RuTi₂(010) [Cmcm, No. 63], 19.8 Å film
functional: BEEF-vdW
density of states within about 0.2 eV of the Fermi level: 1.021 states/eV per atom

As₂Pd₇Sc(100) [I4/mmm, No. 139], 8.0 Å film
functional: HISS
density of states within about 0.2 eV of the Fermi level: 0.318 states/eV per atom